Computed values

1. tetragonal RbKCaH4 (1 0 0) (I4mm), 4.4 Å film: HSE12s ionisation energy 4.79 eV
2. CrAsTe (P213), (001) surface, 12.5 Å film: HSE ionisation energy 5.27 eV